dissociation step *CH₂CH → *CH₂ + *CH on the (101̄1) facet of Ru by harmonic transition-state theory on RPBE//rev-vdW-DF2 -> log₁₀ of the forward rate constant kf (s⁻¹) at 200 °C 4.7, log₁₀ of the forward rate constant kf (s⁻¹) at 300 °C 6.2, log₁₀ of the forward rate constant kf (s⁻¹) at 400 °C 7.2, log10 of the reverse reaction rate per site in s⁻¹ at unit coverages and 300 °C -2.0
C₂H₂(a) → CHC(a) + H(a) on the Mo(111) facet by harmonic transition-state theory on optB88-vdW//rev-vdW-DF2 (remark: the same calculation in rev-vdW-DF2 missed its lab check on barriers) -> log₁₀ of the forward rate constant kf (s⁻¹) at 200 °C 8.4, log₁₀ of the forward rate constant kf (s⁻¹) at 300 °C 9.3, log₁₀ of the forward rate constant kf (s⁻¹) at 400 °C 9.9, log10 of the reverse reaction rate per site in s⁻¹ at unit coverages and 300 °C 5.3, log10 of the reaction probability per gas-surface collision at 300 °C 0.0
the reaction NH2NH* → NHNH* + H* on Rh(111) precovered with 11.9 F per nm², 1.01 nm² cell by harmonic transition-state theory on optB88-vdW//rev-vdW-DF2 (remark: the same calculation in rev-vdW-DF2 missed its lab check on clean surfaces' barriers; the barrier may be too high, as the path starts above the reactants' lowest state) -> log₁₀ of the forward rate constant kf (s⁻¹) at 200 °C -16.3, log₁₀ of the forward rate constant kf (s⁻¹) at 300 °C -11.1, log₁₀ of the forward rate constant kf (s⁻¹) at 400 °C -7.5, log10 of the reverse reaction rate per site in s⁻¹ at unit coverages and 300 °C -1.0
the reaction cyclo[CH2CH2CHCHCH]* → CpH* + H* on Ir(111) by harmonic transition-state theory on r2SCAN+rVV10//rev-vdW-DF2 (remark: the same calculation in rev-vdW-DF2 missed its lab check on barriers) -> log₁₀ of the forward rate constant kf (s⁻¹) at 200 °C 11.5, log₁₀ of the forward rate constant kf (s⁻¹) at 300 °C 11.8, log₁₀ of the forward rate constant kf (s⁻¹) at 400 °C 12.0, log10 of the reverse reaction rate per site in s⁻¹ at unit coverages and 300 °C 5.5